First-principles data

missing O atom near the interface of amorphous Al2O3 with amorphous SiO2, d_int = 2.6 Å (in a-Al2O3, from interface #1) by HSE06 (remark: one site in one model; the glass itself may hold the carrier; includes a wider rearrangement of the stack; this method missed its lab check) → Fermi level above the amorphous Al2O3 VBM at which charge states 0 and -2 have equal formation energy 5.02 eV
O vacancy near the amorphous Al2O3/β-Ga2O3(-201) interface, β-Ga2O3 side of interface 1, 3.3 Å deep, site bound to 3 Ga atoms by HSE06 (remark: one site in one model; a metastable level; this method missed its lab check) → Fermi level above the amorphous Al2O3 VBM at which charge states +1 and 0 have equal formation energy 2.17 eV, thermodynamic transition level (+1/0), energy below the conduction band minimum of amorphous Al2O3 3.26 eV